HfO2 in Pca21, La on Hf's site next to La on Hf's site, charge -1, spin 1/2, about C1 symmetry, nucleus: O with 3 Hf at 2.13 to 2.23 Å and 1 O at 2.25 Å, with the most spin by HSE06 hybrid DFT (remark: this charge is never the stable one; the defect's images may have set the spin's place; the electron may be partly the host's own) → net p spin on the atom (in its PAW sphere) 0.453 electrons